DFT results

Task: estimate the r²SCAN+rVV10 result for the band of the Al-O stretch of OH bonded to Al and Zn (mixed with the Al-O stretch of OH bonded to Al and In; one mode per cell) at the reacting site after the step O-AlCl2* + H2O → O-AlCl(OH)* + HCl (earlier: AlCl3 monomer binds at O-H and loses Cl as HCl) on amorphous InGaZnO4 with 6.9 OH per nm² (1.2 nm² cell) (remark: one small patch, and a learned potential made the glass; noisy force constants; the product may have lower forms).
Answer: Cartesian interatomic force constant along the bond 13.4 eV/Å² and participation of the named motion in the band 46 %

Q: What does DFT-HSE06 give for the C–P complex (C_O–P_Si) in α-quartz SiO2 [P3_221] (net spin 2 μB at charge +1 and 1 μB at charge 0)?
A: The charge-state transition level (+1/0) referenced to the VBM is 3.24 eV and the charge-state transition level (+1/0) under the CBM is 4.58 eV.

Q: What does RPBE on r²SCAN geometries give for one impact of a neutral 25 eV Ar atom on fluorinated monoclinic HfO2(-111), with 18.3 F per nm², after adding 3.1 HF per nm² (incident along the normal, aimed at a point 0.1 Å from the highest Hf atom, on a line that passes 0.82 Å from F 1.7 Å above the top and 0.10 Å from Hf at the top, slab at 0 K) (remark: not checked against measurements; a longer run might end differently; one trajectory, not a mean)?
A: The net energy change of the relaxed slab plus any departed species at rest, relative to the pristine slab and the free projectile is 0.96 eV.

Q: What does PBEsol on HSE06 geometries give for the Y–Y complex (Y_Hf–Y_Hf) in zircon-type HfSiO4 (charge 0, spin 1, about C2h symmetry, nucleus: Y with 8 O at 2.13 to 2.45 Å, part of the defect, 2.35 Å from the atom with the most spin, mean of 2 alike) (remark: the isotropic part lacks core polarization)?
A: The isotropic part of the ⁸⁹Y hyperfine tensor is 2.36 MHz and the Y-89 axial HFCC b (A∥ = a_iso + 2b) is 0.10 MHz.

Q: What does harmonic transition-state theory on optB88-vdW//rev-vdW-DF2 give for the reaction Al(CH3)3* → Al(CH3)2* + CH3* on Al/Cu-terminated θ-CuAl2(101) (remark: the same calculation in rev-vdW-DF2 missed its lab check on barriers; it probably has a faster way to split)?
A: The log10(kf/s⁻¹) at 200 °C is 12.7, the log10(kf/s⁻¹) at 300 °C is 12.7, the log10(kf/s⁻¹) at 400 °C is 12.7, the log10 of the reverse rate constant in s⁻¹ at 300 °C, per site at unit coverages is 8.4 and the log10 γ at 300 °C, γ = reaction probability per gas-surface collision is 0.0.

Q: What does DFT-r2SCAN give for C on O's site next to Ti on Zr's site in monoclinic ZrO2 [P21/c] (charge -2, on the O site with 4 Zr at 2.15 to 2.27 Å, atom: C with 1 Ti at 1.90 Å and 3 Zr at 2.17 to 2.22 Å, part of the defect)?
A: The ground-state partial charge on carbon from Bader analysis is -1.63 e.

Q: What does transition-state theory on r²SCAN+rVV10 give for a single Ti adatom on Ir(111) under 3% of biaxial tension (remark: not checked against measurements; the program warned about an electronic state)?
A: The Γ_hop per path in the easiest direction at 25 °C is 65000 s⁻¹, the Γ_hop per path in the easiest direction at 100 °C is 2.3e+06 s⁻¹, the Γ_hop per path in the easiest direction at 250 °C is 1.4e+08 s⁻¹ and the Γ_hop per path in the easiest direction at 400 °C is 1.3e+09 s⁻¹.

Q: What does PBEsol ΔSCF on r²SCAN+rVV10 geometries give for a Si atom (in Cl4Si2; bonded to 2 Cl and Si, and to O of the surface; one of 2 alike) of reacted Si2Cl6 (split into Cl4Si2 (on La and O) and 2 × Cl (on La)) on bare h-La2O3(0001) (coverage 0.83 per nm²) (remark: its lab check passed, but had no case like this; other products may be lower; a little less sure, as it converged slowly)?
A: The Si 2p3/2 BE (vs. E_vac of the adsorbate-free surface, one-point calibration to experiment) is 106.56 eV.

Q: What does r²SCAN+rVV10//rev-vdW-DF2 give for the reaction Ni(CH2CHCH2)Cp(g) + AlI3(g) → NiAl(s) + CpH(g) + 1/2 CH2CHCHCH2(g) + 1/2 C2H2(g) + 3/2 I2(g) (remark: this method missed its lab check, putting depositions too far uphill)?
A: The ΔEel for the reaction is 2.63 eV, the Gibbs free energy change at 200 °C for gaseous reactants and products each at 1 bar is 1.58 eV, the Gibbs free energy change at 300 °C for gaseous reactants and products each at 1 bar is 1.38 eV and the Gibbs free energy change at 400 °C for gaseous reactants and products each at 1 bar is 1.18 eV.

Q: What does HSE06 on r²SCAN geometries give for an O atom (bonded to 2 In and 2 Zn; 3.78 Å from the defect) at interstitial H (charge -1; as a hydroxyl; nearest metals Zn at 2.5 Å, Zn at 2.5 Å, Zn at 2.7 Å, Ga at 2.8 Å and In at 3.1 Å) in amorphous In-Ga-Zn oxide (In:Ga:Zn = 1:1:2) (remark: such values missed their lab check; a learned potential made the glass; it may ionize in a larger cell; metals trap two of the electrons, and in HSE06 such forms are almost never as stable as charge +1; includes a lasting rearrangement of the glass)?
A: The C_Q(¹⁷O) is -2.29 MHz.

Task: estimate the r²SCAN+rVV10 result for a surface Si atom (bonded to F and Si, and to F and Cl of the adsorbate; 0.7 Å below the adsorbate-free surface's top heavy atom) beside reacted ClF3 (split into Cl (on Si) and 3 × F (on Si)) on fluorine-passivated Si(100)-2×1 surface with a single F on every dimer atom (coverage 0.85 per nm²) (remark: other products may be lower).
Answer: Si–F bond length 1.59 angstrom, d(Si–Si) 2.35 angstrom, Si–F bond length to the adsorbate 1.60 angstrom and Si–Cl bond length to the adsorbate 2.01 angstrom

Q: What does r²SCAN+rVV10//rev-vdW-DF2 give for SiH3N(CH3)2(ads) → SiH2N(CH3)2(ads) + H(ads) on TaSi2(10-12) (Si termination, Ta precoverage 17.7 nm⁻²) (1.53 nm² cell) (remark: the same calculation in rev-vdW-DF2 missed its lab check on clean surfaces' barriers; the layer has a lower arrangement that the search missed; the clean surface's value is doubtful)?
A: The ETS(covered) − ETS(clean), both relative to the gas phase is -2.14 eV.